Calculated properties

monoclinic HfO2 (P21/c), Fe atom occupying a Hf lattice site (FeHf), overall spin moment 5 μB when the defect charge is +1, 4 μB when it is 0
functional: HSE06 + one-dimensional multiphonon theory
remark: the spin is unsure; the host also self-traps holes; from an extrapolated curve; near or past the s-wave limit, so it only shows fast capture; such values missed their lab check badly, and real capture can be far faster
hole capture cross section by direct multiphonon emission at 300 K for the defect in charge state 0: 8.4e-15 cm²
hole capture cross section by direct multiphonon emission at 150 K for the defect in charge state 0: 7.9e-15 cm²
hole capture cross section by direct multiphonon emission at 450 K for the defect in charge state 0: 8.7e-15 cm²
hole capture coefficient C_p at 300 K by direct multiphonon capture, initial charge state 0: 5.6e-08 cm³/s
E_a(σ_p) near 300 K, q = 0 before capture: 0.00 eV